{"formula": "melt-quenched amorphous InGaZnO4 (quench rate 270 K/ps)", "case": "O atom (bonded to 1 In, 2 Ga and 1 Zn at 1.94 to 2.26 Å), defect-free, quenched sample 4", "xc": "r²SCAN", "remark": "such values missed their lab check; a learned potential made the glass", "¹⁷O quadrupolar coupling constant C_Q [MHz]": -2.07, "EFG asymmetry parameter η": 0.18}